Calculated properties

francium silver copper telluride (FrAg₂CuTe₂) (space group #12)
functional: PBEsol
mh* (harmonic average over directions): 0.467 m0

cesium gallium fluoride (Cs₃GaF₆) (space group #148)
functional: optPBE-vdW
remark: doubtful
mh* (harmonic average over directions): 6.492 m0

zirconium tin selenide (ZrSnSe₄) (space group #36), two-dimensional structure, 3L
functional: rVV10
mh* (harmonic average over directions): 0.402 m0

In2AlGa3As4Sb2 (space group P1)
functional: HSE06
mh* (harmonic average over directions): 0.122 m0
ΔH_mix relative to InAl₂As₂Sb (Cm) and InGa₂As₂Sb (Cm): -1.897 meV/atom

magnesium copper titanium sulfide (MgCu₂TiS₄) (space group #82)
functional: AM05
remark: doubtful
mh* (harmonic average over directions): 1.174 m0

Zr₂N₂O (space group #139)
functional: PBEsol
remark: doubtful
mh* (harmonic average over directions): 0.741 m0

Cu₂GeS₃ (space group #36)
functional: r2SCAN+rVV10
remark: doubtful
mh* (harmonic average over directions): 0.366 m0

CaMgP₂Se₆ (space group #146), two-dimensional structure, 3L
functional: r2SCAN+rVV10
mh* (harmonic average over directions): 0.818 m0

Cs₂CuAuCl₂Br₄ (space group #139)
functional: r2SCAN+D3(BJ)+SOC
mh* (harmonic average over directions): 0.284 m0

Te₂Se (space group #186)
functional: LDA (VWN)
mh* (harmonic average over directions): 0.274 m0

strontium magnesium zinc fluoride (SrMgZnF₆) (space group #149)
functional: r2SCAN
remark: doubtful
mh* (harmonic average over directions): 5.129 m0

BiSbSeTe2 (space group R-3m), sheet, 3 layers
functional: MS0
mh* (harmonic average over directions): 0.578 m0

K₂PdCdHgCl₈ (space group #8)
functional: PBEsol
mh* (harmonic average over directions): 2.741 m0

sodium silver chloride (NaAg₂Cl₃) (space group #139)
functional: MS1
mh* (harmonic average over directions): 0.794 m0

Cs₂ThH₂S₄ (space group #2)
functional: r2SCAN+SOC
mh* (harmonic average over directions): 1.153 m0

TlHF₂ (space group #140)
functional: PBEsol
mh* (harmonic average over directions): 1.085 m0
VRH shear modulus G: 8.11 GPa
Hill Young's modulus EH: 22.42 GPa
elastic stiffness constant C11: 43.85 GPa
elastic stiffness constant C12: 26.95 GPa

Cu2ZnBr4 (space group I-42m)
functional: r2SCAN
mh* (harmonic average over directions): 1.185 m0

francium platinum hydride (Fr₂PtH₂) (space group #139)
functional: r2SCAN+SOC
mh* (harmonic average over directions): 2.670 m0

Cs₄SrCaMg₂Bi₄ (space group #121)
functional: HSEsol
mh* (harmonic average over directions): 0.704 m0

AgPb₂ClBr₄ (space group #12)
functional: r2SCAN
mh* (harmonic average over directions): 1.116 m0
VRH shear modulus G: 11.88 GPa
Hill Young's modulus EH: 31.81 GPa
Poisson's ratio (Hill): 0.339
longitudinal wave velocity of the polycrystalline aggregate: 2.753 km s⁻¹

SrCa₃S₂Cl₄ (space group #6)
functional: HSE06+D3(BJ)
mh* (harmonic average over directions): 0.987 m0
VRH shear modulus G: 16.05 GPa
Hill Young's modulus EH: 40.64 GPa
Γ-point frequency of the computational cell's topmost phonon branch: 288.7 cm⁻¹
ΔH_mix relative to Ca₂SCl₂ (R3̄m) and Sr₂SCl₂ (R3̄m): 6.313 meV/atom
Poisson's ratio (Hill): 0.266

lithium scandium iridium antimonide (LiScIrSb) (space group #216)
functional: r2SCAN+D3(BJ)-ATM
mh* (harmonic average over directions): 0.302 m0

K₂PbSeTe (space group #11)
functional: r2SCAN
mh* (harmonic average over directions): 0.706 m0

BaTl2Mo2O8 (space group R-3m)
functional: r2SCAN
mh* (harmonic average over directions): 1.112 m0